HSE06 on r²SCAN geometries gives an In atom (bonded to 4 O; to 5 O without the defect; 2.64 Å from the defect) at an O vacancy holding one H (charge +1; as H on metal; the missing O was bonded to 3 In and 1 Ga; nearest metals Ga at 1.9 Å, In at 2.2 Å, In at 2.4 Å, In at 2.6 Å and Zn at 3.3 Å) in low-density amorphous structure of InGaZnO₄ at 5.53 grams per cubic centimetre (remark: such values missed their lab check, which had only other elements; a learned potential made the glass; includes a lasting rearrangement of the glass; the sign means little, as η is near 1) an indium-115 quadrupolar coupling C_Q of -196 MHz.